Hf-Sn compound HfSn in #198
functional: r2SCAN
computed band gap E$_g$: 0.0 eV